Within r²SCAN+rVV10, the etch step (*N)2(*NH)Si(NH2) + HF(g) + HF(g) → (*N)2(*NH)SiF + HF(g) + NH3(g) (HF replacing NH2, with a second HF as the proton's relay) on amorphous Si₃N₄ functionalized with NH₂ (4.3/nm²) and NH (4.3/nm²) (at the Si that starts bonded to N at 1.71, N at 1.71, N at 1.81 and N at 1.85 Å, whose 1.71 Å bond breaks, 1.16 nm² cell) (remark: its edge-sharing tetrahedra may be unusually reactive; one patch of a glass that a learned potential made; one site of one small amorphous model; the surface is metastable, as it has a lower form) is found to have an interatomic distance between the newly bonded Si and F atoms in the product of 1.61 Å.
Dissolved Be in Pd2Si in P-62m (rich limits set by the pure elements or spontaneous vacancies, ignoring other compounds) was studied in RPBE on r²SCAN geometries (remark: the same calculation in r2SCAN missed its lab check; this route is in doubt), where its equilibrium activation energy Q for diffusion via Pd vacancies in the Pd-rich limit, measured from its lowest-energy site equals 4.54 eV and its equilibrium Ea for Pd-vacancy-assisted diffusion from the ground-state site, Si-rich equals 1.38 eV.
Within harmonic transition-state theory on optB88-vdW//rev-vdW-DF2, the reaction Ru(C6H6)(tmm)* → Ru(cyclo[CCHCHCHCHCH])(tmm)* + H* on Ru(0001) precovered with 7.5 NH per nm² (1.59 nm² cell, tmm: trimethylenemethane) (remark: the same calculation in rev-vdW-DF2 missed its lab check on clean surfaces' barriers; the layer has a lower arrangement that the search missed; the barrier may be too high, as the path starts above the reactants' lowest state; any barrier to entering the layer is left out; may be too fast, as any rise to the separated fragments isn't counted) is found to have a common logarithm of the reaction probability per surface collision from the gas phase at 300 °C, layer blocking not included of -1.3.
Within HISS, a Ga vacancy near the interface of SiO2 on the polar faces of GaN (3.3 Å into the GaN from interface 1, the Ga face, (0001), of GaN against SiO2, at a site bonded to 4 N) (remark: one site in one model; the defect moves or rebonds away from this site; a broken-symmetry spin state; the same calculation in HSE06 missed its lab check) is found to have an effective correlation energy U_eff at charge state +2 of -0.30 eV and an effective correlation energy U_eff at charge state +1 of 0.20 eV.
Within r²SCAN+rVV10, the etch step (*Br)2(*O)2(*OH)Zn → the surface without it + ZnBr2(g) (ZnBr2 leaving; once the site has reacted with 2 HBr) on ZnO(101̄0) (wurtzite, P6_3mc, bare surface) (1.34 nm² cell) (remark: it's only for a move to another site; the saddle may be that of another motion) is found to have a Zn–O separation at the saddle point (shortest of 3 bonds broken in the reaction) of 1.99 Å, a length of the longest of 3 scissile Zn-O bonds in the transition-state geometry of 4.48 Å, a Br-Zn distance at the transition state, a bond that the reaction breaks, shorter of two of 2.51 Å, a Br-Zn distance at the transition state, a bond that the reaction breaks, longer of two of 4.33 Å and a lower bound on the imaginary-mode wavenumber of the transition state of 54 1/cm.
The reaction O-H* + O-Cu(acac)* → (O)2Cu* + Hacac (later ligand exchange; following O-H* + Cu(acac)2 → O-Cu(acac)* + Hacac; the grafted Cu is bonded to one O and one OH of the surface) on non-crystalline SiO₂ with 4.1 surface OH per nm² (1.45 nm² cell) was studied in rev-vdW-DF2//r²SCAN+rVV10 (remark: r2SCAN+rVV10 missed its lab check on barriers; may be largely strain; one patch of a glass that a learned potential made), where its activation energy equals 0.80 eV, its reverse barrier height with respect to the products in their adsorbed state equals 0.03 eV and its overall energy barrier including desorption (largest rise from any state to a later one) equals 1.69 eV.
The Au(Si)–Siᵢ center in elemental silicon-I (net spin 1 μB at charge 0 and 0 μB at charge -1, in a metastable form at charge 0) was studied in r2SCAN meta-GGA (remark: it has rearranged away from the named sites; one charge is never the lowest (negative U); one vibration describes it poorly; from an extrapolated curve; such values missed their lab check), where its Huang–Rhys factor S for relaxation in charge state 0 from the geometry of charge state -1 equals 38.
Within DD-PBE0 on HSE06 geometries, B on Si's site next to Si on Hf's site in HfSiO4 in I41/amd (charge 0, spin 1/2, about C1 symmetry, nucleus: Si with 5 O at 1.68 to 1.86 Å, part of the defect, 1.68 Å from the atom with the most spin) (remark: a lower, rearranged state exists) is found to have an integrated spin magnetization in the atom's Voronoi volume of -0.006 electrons.
Within harmonic transition-state theory on optB88-vdW//rev-vdW-DF2, the reaction Pt(CH3)3(Cp)* → Pt(CH3)3* + (Cp)* on Si-terminated PtSi(011) (axes b < a < c) precovered with 17.7 Pt per nm² (1.58 nm² cell) (remark: the same calculation in rev-vdW-DF2 missed its lab check on clean surfaces' barriers; an adsorbed state may be short-lived; the barrier may be far too high, as the path may not begin at the reactant's lowest pose; the surface itself rearranges; may be too fast, as any rise to the separated fragments isn't counted) is found to have a log10 of the forward rate constant in s⁻¹ at 200 °C of 7.0, a log10 of the forward rate constant in s⁻¹ at 300 °C of 7.8 and a log10 of the forward rate constant in s⁻¹ at 400 °C of 8.5.
The reaction AlMe3 → AlMe2* + Me* (dissociative adsorption) on bare Pt(111) (1.07 nm² cell) was studied in rev-vdW-DF2//r²SCAN+rVV10 (remark: not checked against measurements; its electronic state is in doubt; other bonds change too), where its reaction energy relative to the separated reactants equals -3.34 eV.
Within HSE06 hybrid DFT, the Sn(La) defect in bixbyite lanthanum sesquioxide (on the 8a site with 6 O neighbours at a mean 2.45 Å) is found to have a distance between Sn and its nearest neighbor O in the +1 charge state of 2.15 Å, an off-center distance of the Sn dopant, charge state +1 of 0.00 Å, a distance between Sn and its nearest neighbor O in the -1 charge state of 2.16 Å, an off-center distance of the Sn dopant, charge state -1 of 0.36 Å, a distance between Sn and its nearest neighbor O in the -3 charge state of 2.46 Å and an off-center distance of the Sn dopant, charge state -3 of 0.85 Å.
Within r²SCAN+rVV10, a Nb monomer at a close-packed step on Au(100) (remark: this method missed its lab check on barriers; a lower site may have been missed; the adatom is metastable, as it's lower once it enters or rearranges the surface) is found to have an energy barrier for hops parallel to the step, at its lower edge of 0.480 eV.
The Mg(Al)–Vac(Al) center in α-aluminum(III) oxide (in its lowest form at each charge) was studied in HSE06 hybrid DFT (remark: the pair may not be bound; the supercell may bias an open shell's anisotropy; not checked against measurements), where its dE_f/dε_∥ ((001) biaxial strain, tension positive, charge state -3, EF = E_VBM) equals -452 meV/%, its lowest slope of formation energy vs. tensile strain among defect orientations, uniaxial stress along [100], charge -3, Fermi level at the valence band maximum equals -173 meV/% and its formation energy change per unit tensile strain under [100] uniaxial stress, highest value over orientations, q = -3, EF at the valence band maximum equals -138 meV/%.
Within HSE06 hybrid DFT, (Si2O)≡P in place of (Si2O)≡Si• near the HfSiO₄/Si(001) interface (0.6 Å into the Si from interface 2, the lower (001) face of Si against HfSiO4) (remark: one site in one model) is found to have a spin-only total magnetic moment of the supercell, charge state 0 of 0.00 Bohr magnetons, a minimum bond length at the P atom (P–O bond), charge state 0 of 1.646 Å and a Q(P) from IAO analysis, charge state 0 of 0.34 e.
Within HSE06 on r²SCAN geometries, an O atom (bonded to 4 In; 2.83 Å from the defect) at interstitial H (charge +1; as a hydroxyl; nearest metals In at 2.6 Å, In at 2.7 Å, In at 2.8 Å, In at 2.9 Å and In at 2.9 Å) in a-In₂O₃ (remark: such values missed their lab check; a learned potential made the glass) is found to have a C_Q(¹⁷O) of -1.12 MHz.
A random distribution of Ru on the Ni sublattice of nickel monoaluminide in Pm3̄m, No. 221 (11.8 per 100 lattice sites, or 24% of the Ni sites, atoms at rest, averaged over directions) was studied in PBEsol + Kubo-Greenwood, where its ρ0 equals 47.2 uOhm cm and its concentration-normalised residual resistivity of the defects equals 4.0 μΩ cm per % of sites.